At the r2SCAN level, a near-interfacial N-centered dangling bond (back-bond atoms: 2 Si) in a nitrided-SiO₂-on-Si(110) structure (0.2 Å into the Si from interface 2) (remark: one site in one model; the defect moves or rebonds away from this site; the same calculation in HSE06 failed its lab check) shows an ε(+1/0) − E_VBM, Si of 0.34 eV.